First-principles data

ordered In$_{0.75}$Al$_{0.25}$Sb (space group Amm2, #38) was studied in HSE, where its computed band gap equals 0.71 eV.

Al2B4As3PSb2 (space group Cm) (-1.5% uniaxial strain along [010]) was studied in r2SCANh+SOC, where its computed band gap equals 0.90 eV.

Ta$_{4}$Nb$_{3}$W (space group P4/mmm, #123) (uniaxially strained by +1.6% along [100], zero transverse strain) was studied in r2SCAN-L, where its computed band gap equals 0.00 eV.

Within mBEEF, ZnCuAl$_{4}$O$_{8}$ (space group F-43m, #216) (pressurized to 4 GPa) is found to have a computed band gap of 0.00 eV.

BeZn$_{4}$Se$_{5}$ (space group I-4, #82) (in the unit cell of BeCd$_{4}$Se$_{5}$) was studied in PBEsol+D3(BJ), where its computed band gap equals 1.08 eV.

VPt$_{2}$S$_{2}$Se$_{4}$ (space group P3m1, #156) (opposite spins on successive (0001) layers) was studied in HSE06+D3(BJ), where its computed band gap equals 0.00 eV.

CaPbMo$_{2}$O$_{8}$ (space group I-4, #82) was studied in GGA-PBEsol, where its computed band gap equals 2.63 eV.

SrCu$_{2}$S$_{2}$ (space group P-3m1, #164) was studied in HSE, where its computed band gap equals 2.15 eV.